crystal; symmetry; case; theory; remark; ΔE_sub [eV]
PtNiAl3; P3m1; Fe substituting for Pt, 1 in 6; PET-OMat-S (machine-learned potential); -; 1.95
CuBa2O3; Immm; zirconium atom occupying a barium lattice site, 1-in-10 replacement; PET-OMat-S (machine-learned potential); -; -2.04
α-As2Te3; C2/m; rhenium atom occupying a tellurium lattice site (site 1 of 3), 1-in-18 replacement; r2SCAN+rVV10; doubtful; 2.74
Cu2Ag7; P-3m1; lead atom occupying a silver lattice site (site 2 of 4), 1-in-28 replacement; DFT (PBEsol); doubtful; 0.58